| Crystal | Space group | System | Method | Remark | Result |
|---|---|---|---|---|---|
| Si | Fd-3m, cubic | S_i at the Lomer dislocation, Burgers vector 1/2⟨110⟩, line along ⟨110⟩, glide plane (001), core structure: 5/7 ring, one defect per 15.4 Å of line | HSE06 on r2SCAN geometries | the same calculation in r2SCAN missed its lab check; the crystal between the cell's cores is strongly sheared | segregation energy to the dislocation with EF at VBM + 0.23 eV, sign chosen so that positive means attraction 2.80 eV; segregation energy to the dislocation with EF at VBM + 0.93 eV, sign chosen so that positive means attraction 2.80 eV |
| SiC | P63mc | N on C's site at the threading edge (a-type) dislocation, 4H polytype, Burgers vector 1/3⟨11-20⟩, line along [0001], glide plane (1-100), lowest core structure found, one defect per 10.1 Å of line | r²SCAN | this method missed its lab check in Si; may not be converged with the cell's size; a better reconstructed core would probably bind less | binding energy to the dislocation (positive = attractive) for a mid-gap Fermi level, charge state -1 at the core and +1 in the bulk 2.36 eV; defect–dislocation interaction energy at defect charge q = +1, with attraction counted as positive 1.65 eV |
| gallium arsenide (GaAs) | F-43m, cubic | Fe_Ga at the As core of the 30° Shockley partial dislocation, Burgers vector 1/6⟨112⟩, line along ⟨110⟩, glide plane (111), core structure: glide set, with its core atoms paired along the line, one defect per 16.0 Å of line | HSE06 on r2SCAN geometries | the same calculation in r2SCAN missed its lab check in Si; includes the potential of a charged line, which depends on the cell | segregation energy to the dislocation with EF at VBM + 0.12 eV, sign chosen so that positive means attraction 0.34 eV; segregation energy to the dislocation with EF at VBM + 0.93 eV, sign chosen so that positive means attraction 0.54 eV |